First-principles data

| Formula | Case | Theory | Remark | Result |
|---|---|---|---|---|
| (111) crystal plane of beta-phase PbF2, as a surface | top Pb atom (originally bonded to 7 F) carrying 1 CO, periodic surface cell, 1.35 nm² in area | r2SCAN+rVV10 | a state may be metastable | atomic charge of Pb from Bader analysis 1.52 e; total Bader charge on the ligands -0.03 e; outward shift of the Pb atom 0.94 Å; shortest bond length between the Pb atom and the surface 2.31 Å; N_b(Pb–surface), remaining 3 |
| monoclinic arsenic(III) telluride | lead replacing arsenic (Pb_As), 4i Wyckoff site, 3 Te neighbours, mean distance 2.67 Å | r2SCAN+rVV10 | - | Q_Bader(Pb), q = +1 0.71 e; Q_Bader(Pb), q = -1 0.66 e |